First-principles data

| formula | symmetry | system | functional | E$_{f}$ [eV/atom] |
|---|---|---|---|---|
| Ge1 S6 Sn5 | - | 2D form | MACE-MPA-0 (machine-learned potential) | -0.4 |
| Ag1 As2 | No. 14 | - | PET-OMat-S (machine-learned potential) | 0.1 |